Computed values

| formula | space group | functional | remark | enthalpy of mixing ΔH_mix from the P4mm end members PbTiO3 and PbZrO3 [meV/atom] |
|---|---|---|---|---|
| O6Pb2TiZr | I4mm, tetragonal | PBE+U | doubtful: the cell and its end members may not have kept one structure | 0.087 |